First-principles data

With RPBE ΔSCF on r2SCAN+rVV10 geometries, we obtain for a Hf atom (bonded to 3 N and 5 C) of intact adsorbed HfCp(NMe2)3 on clean NiSi(010) (Pnma setting, b the shortest axis) (surface concentration Γ = 0.44 nm⁻²) (remark: its lab check passed, but had no case like this; the thin slab distorts; the surface is metastable, as it has a lower form; its calibration, in a metal, may not carry over; less sure for a transition metal in a compound) a Hf 4f7/2 core-level binding energy relative to E_F (calibrated against one experimental peak) of 16.02 eV.
With PW6B95-D3(BJ)//ωB97X-D3(BJ), we obtain for the abstraction B(CH₃)₃(g) + CH₃(g) → B(CH₂)(CH₃)₂(g) + CH₄(g) a heat of reaction ΔH at 298 K of -40.6 kJ mol⁻¹.
Calculations on a Co-for-Ge substitution (Co_Ge) in argutite (GeO₂) (charge 0, spin 1/2, about D2h symmetry) with PBEsol on HSE06 geometries yield a total spin population on the Co atoms of 0.69 electrons, a total spin population on the Ge atoms of -0.01 electrons and a total spin population on the O atoms of 0.32 electrons.
With HSE06, we obtain for F on O's site next to Mg on Al's site in alpha-Al2O3 [R-3c] (charge -1, spin 1/2, about C1 symmetry, nucleus: O with 4 Al at 1.82 to 2.04 Å, 2.04 Å from the atom with the most spin) (remark: this charge is never the stable one) an isotropic hyperfine interaction with the oxygen-17 nucleus of -165 MHz, an anisotropic ¹⁷O hyperfine coupling constant b (A∥ = a + 2b) of -9.87 MHz, an e²qQ/h for ¹⁷O of 2.25 MHz, an asymmetry parameter of the electric-field-gradient (EFG) tensor of 0.72, a spin density integrated over the atom's Voronoi cell of 0.098 electrons and a s-orbital spin population in the atom's PAW sphere of 0.017 electrons.
Calculations on an individual Bi atom on the (100) surface of Cu with r2SCAN+rVV10 (remark: this method missed its lab check on barriers) yield an E_d (hopping, easiest direction) of 0.552 eV and an energy barrier for the exchange mechanism with a surface atom of 1.046 eV.
Calculations on an In atom (neighbours O at 2.13, 2.14 and 2.32 Å; H at 2.38 Å; nearest metal Zn at 2.97 Å; 2.38 Å from the defect) with the most spin in its sphere at an O vacancy holding one H (charge 0; as H on metal; the missing O was bonded to 2 In and 1 Ga; nearest metals Ga at 1.8 Å, In at 2.4 Å, In at 2.5 Å, Ga at 3.1 Å and Zn at 3.2 Å) in amorphous In-Ga-Zn-O (In:Ga:Zn = 3:1:2) with r²SCAN (remark: not checked against measurements; a learned potential made the glass; it may ionize in a larger cell; this method's Ga and In couplings were 30 to 70% too small in two measured radicals; the isotropic part lacks core polarization; this form is never the stable one in HSE06) yield a ¹¹⁵In hyperfine tensor average (A_xx + A_yy + A_zz)/3 of 6821 MHz, a weakest principal hyperfine coupling to the indium-115 nucleus of 6750 MHz, an intermediate-magnitude principal value of the ¹¹⁵In hyperfine tensor of 6754 MHz and an A_max(¹¹⁵In) (hyperfine principal value of largest magnitude) of 6959 MHz.
With r2SCAN on HSE06 geometries, we obtain for the Pt–S complex (Pt_Si–S_Si) in Si-I (charge 0, spin 1, about C3v symmetry, nucleus: Pt with 3 Si at 2.32 to 2.33 Å and 1 S at 2.42 Å, part of the defect and with the most spin) (remark: transition-metal guests' couplings missed their lab check; the ground state is unsure; sensitive to the k-mesh; rough, as it's sensitive to the k-mesh; the orbital term is left out, and may be large; in a test radical the isotropic part was over 25% off the all-electron value) an axial component (A_∥ − A_iso)/2 of the ¹⁹⁵Pt hyperfine tensor of -134 MHz.
With RPBE on r2SCAN geometries, we obtain for Ir on N's site in VN [P-6m2] (remark: not checked against measurements; may not be converged with the cell's size) a solution energy of Ir relative to bulk Ir and N₂ of 8.88 eV.